Sr5CaHfO8 (Immm, orthorhombic) | r2SCAN | avg. distance from Ca to its 6 NNs: 2.482 Å